Simulation summary

HSE06 with spin-orbit coupling predicts that TlBiTe2 (R-3m, No. 166) has a HSE06 energy gap without minus with spin-orbit interaction of 0.67 eV.